Computed values

When the gas-phase dissociative electron attachment e⁻ + InMe2Et → InMe2 + C2H5⁻ is calculated with B2GP-PLYP-D3(BJ)//ωB97X-D3(BJ) (remark: not checked against measurements), the thermodynamic energy threshold E_thr at 0 K is 2.76 eV.